Simulation summary

We ran PBEsol on As1 Au2 Ba4 P1 in P2/m, No. 10 and found that its formation energy from the elements is -0.8 eV/atom. When Ge3 Se2 Sn2 Te3 in Imm2, No. 44 (uniaxial strain ε = -1.5% along [001]) is calculated with HSE06, the V/N is 28 Å3/atom. We ran vdW-DF2 on MgBe7S5Se3 in P3m1 and found that its calculated min. direct gap is 3.610 eV. When Bi1 F6 V1 in R-3, No. 148 is calculated with SevenNet-l3i5 (machine-learned potential), the c44 is 9.79 GPa, the Poisson's ratio (Hill) is -0.012, the longitudinal sound speed in the polycrystalline material is 2.126 km s⁻¹, the shear sound speed (polycrystalline) is 1.512 km s⁻¹ and the Debye temperature from elastic wave velocities is 187.6 K.